DFT results

A zirconium dopant on a silicon site complexed with a hafnium dopant on a silicon site (Zr_Si–Hf_Si) in alpha-quartz SiO₂ (charge +1, spin 1/2, about C1 symmetry, nucleus: O with 1 Si at 1.62 Å and 1 Zr at 1.90 Å, 2.52 Å from the atom with the most spin) was studied in HSE06, where its isotropic part of the ¹⁷O hyperfine tensor equals -6.37 MHz, its anisotropic ¹⁷O hyperfine coupling constant b (A∥ = a + 2b) equals -7.56 MHz, its ¹⁷O quadrupole coupling constant equals -2.69 MHz, its electric field gradient asymmetry parameter equals 0.35, its atomic spin population (Voronoi partitioning) equals 0.040 electrons and its s-orbital spin population in the atom's PAW sphere equals 0.001 electrons.
Within PBEsol on HSE06 geometries, Si on Al's site next to interstitial O in α-Al2O3 (R-3c) (charge 0, spin 1/2, about C1 symmetry, nucleus: O with 1 Si at 1.70 Å and 3 Al at 1.90 to 2.02 Å, 2.08 Å from the atom with the most spin) (remark: this charge is never the stable one) is found to have an isotropic part of the ¹⁷O hyperfine tensor of -43.4 MHz, an anisotropic ¹⁷O hyperfine coupling constant b (A∥ = a + 2b) of -8.62 MHz, a ¹⁷O quadrupole coupling constant of 2.02 MHz and an atomic spin population (Voronoi partitioning) of 0.051 electrons.
Within PBEsol on HSE06 geometries, a tantalum dopant on a hafnium site (Ta_Hf) in polar orthorhombic HfO₂ (Pca2₁, orthorhombic) (charge -1, spin 1, about C1 symmetry, nucleus: O with 3 Hf at 2.14 to 2.20 Å and 1 Ta at 2.17 Å, 2.17 Å from the atom with the most spin) (remark: the electron may be partly the host's own) is found to have an isotropic part of the ¹⁷O hyperfine tensor of 1.69 MHz, an anisotropic ¹⁷O hyperfine coupling constant b (A∥ = a + 2b) of 1.29 MHz, a ¹⁷O quadrupole coupling constant of -0.95 MHz and an atomic spin population (Voronoi partitioning) of 0.060 electrons.
Within DD-PBE0 on HSE06 geometries, Co on Hf's site in HfZrO4 (Pc) (polar orthorhombic phase, Hf and Zr in alternate (001) planes, charge -1, spin 2, about C1 symmetry, nucleus: O with 1 Hf at 2.10 Å, 2 Zr at 2.11 to 2.23 Å and 1 Co at 2.22 Å, 2.22 Å from the atom with the most spin) is found to have an isotropic part of the ¹⁷O hyperfine tensor of -9.17 MHz, an anisotropic ¹⁷O hyperfine coupling constant b (A∥ = a + 2b) of -3.66 MHz, a ¹⁷O quadrupole coupling constant of -1.05 MHz and an atomic spin population (Voronoi partitioning) of 0.079 electrons.
A platinum dopant on a zirconium site (Pt_Zr) in monoclinic ZrO₂ (charge +2, spin 1, about C1 symmetry, nucleus: O with 3 Zr at 2.05 to 2.20 Å, 2.76 Å from the atom with the most spin) was studied in DD-PBE0 on HSE06 geometries (remark: a lower, rearranged state exists), where its isotropic part of the ¹⁷O hyperfine tensor equals -3.79 MHz, its anisotropic ¹⁷O hyperfine coupling constant b (A∥ = a + 2b) equals -4.19 MHz and its atomic spin population (Voronoi partitioning) equals 0.048 electrons.
Within DD-PBE0 on HSE06 geometries, a nitrogen dopant on an oxygen site complexed with a hafnium dopant on a lanthanum site (N_O–Hf_La) in hexagonal La₂O₃ (charge +1, spin 1/2, on the O site with 6 La at a mean 2.73 Å, about C1 symmetry, nucleus: O with 1 Hf at 2.12 Å and 3 La at 2.47 to 2.58 Å, 2.63 Å from the atom with the most spin) (remark: this charge is never the stable one) is found to have an isotropic part of the ¹⁷O hyperfine tensor of -21.6 MHz, an anisotropic ¹⁷O hyperfine coupling constant b (A∥ = a + 2b) of -13.0 MHz, a ¹⁷O quadrupole coupling constant of -1.15 MHz and an atomic spin population (Voronoi partitioning) of 0.077 electrons.
Within PBEsol on HSE06 geometries, a bromine dopant on an oxygen site (Br_O) in monoclinic Ga₂O₃ (charge +2, spin 1/2, on the O site with 3 Ga at a mean 1.91 Å, about C1 symmetry, nucleus: O with 3 Ga at 1.85 to 1.92 Å, 2.82 Å from the atom with the most spin) (remark: this charge is never the stable one) is found to have an isotropic part of the ¹⁷O hyperfine tensor of -5.00 MHz, an anisotropic ¹⁷O hyperfine coupling constant b (A∥ = a + 2b) of -6.61 MHz, a ¹⁷O quadrupole coupling constant of 6.51 MHz and an atomic spin population (Voronoi partitioning) of 0.040 electrons.
Within DD-PBE0 on HSE06 geometries, a sulfur dopant on an oxygen site (S_O) in MgO (Fm3̄m, cubic) (charge +3, spin 1/2, about C1 symmetry, nucleus: O with 6 Mg at 2.09 to 2.18 Å, 3.14 Å from the atom with the most spin) (remark: this charge is never the stable one) is found to have an isotropic part of the ¹⁷O hyperfine tensor of -1.05 MHz, an anisotropic ¹⁷O hyperfine coupling constant b (A∥ = a + 2b) of -2.65 MHz, a ¹⁷O quadrupole coupling constant of 0.96 MHz and an atomic spin population (Voronoi partitioning) of 0.014 electrons.
Y on Ti's site next to Y on Ti's site in anatase TiO2 (I41/amd) (charge -1, spin 1/2, about C1 symmetry, nucleus: O with 3 Ti at 1.91 to 2.01 Å, 2.59 Å from the atom with the most spin) was studied in r2SCAN on HSE06 geometries (remark: in a test radical the isotropic part was over 25% off the all-electron value), where its isotropic part of the ¹⁷O hyperfine tensor equals -16.5 MHz and its anisotropic ¹⁷O hyperfine coupling constant b (A∥ = a + 2b) equals -10.4 MHz.
Within PBEsol on HSE06 geometries, an oxygen monovacancy complexed with a lanthanum dopant on a hafnium site (V_O–La_Hf) in zircon-type HfSiO₄ (charge +2, spin 1/2, about C1 symmetry, nucleus: O with 1 Si at 1.65 Å and 2 Hf at 2.10 to 2.88 Å, with the most spin) (remark: the defect's images may have set the spin's place) is found to have an isotropic part of the ¹⁷O hyperfine tensor of -29.6 MHz, an anisotropic ¹⁷O hyperfine coupling constant b (A∥ = a + 2b) of -69.2 MHz, a ¹⁷O quadrupole coupling constant of -6.38 MHz and an atomic spin population (Voronoi partitioning) of 0.435 electrons.
Within PBEsol on HSE06 geometries, an oxygen monovacancy complexed with an oxygen monovacancy (V_O–V_O) in tetragonal GeO₂ (charge +1, spin 1/2, about C2h symmetry, nucleus: O with 3 Ge at 1.87 to 1.88 Å, 4.36 Å from the atom with the most spin, mean of 4 alike) is found to have an isotropic part of the ¹⁷O hyperfine tensor of -6.37 MHz, an anisotropic ¹⁷O hyperfine coupling constant b (A∥ = a + 2b) of -0.88 MHz, a ¹⁷O quadrupole coupling constant of 7.71 MHz and an atomic spin population (Voronoi partitioning) of 0.005 electrons.